Computed values

4H-silicon carbide, O on the C site neighboring F at an interstitial site, 4H polytype, charge 0, spin 1/2, on the quasi-cubic site of C, about Cs symmetry, nucleus: C with 4 Si at 1.84 to 1.89 Å, 1.84 Å from the atom with the most spin, mean of 2 alike
functional: DD-PBE0 on HSE06 geometries
isotropic ¹³C hyperfine coupling a: 22.7 MHz
axial ¹³C hyperfine coupling b (A∥ = a + 2b): 0.87 MHz
net spin on the atom (in its Voronoi cell): 0.022 electrons

diamond (carbon), substitutional Cu, charge +1, spin 1, about C3v symmetry, nucleus: C with 4 C at 1.49 to 1.56 Å, 2.57 Å from the atom with the most spin, mean of 6 alike
functional: r2SCAN on HSE06 geometries
remark: in a test radical the isotropic part was over 25% off the all-electron value
isotropic ¹³C hyperfine coupling a: -4.51 MHz
axial ¹³C hyperfine coupling b (A∥ = a + 2b): 1.37 MHz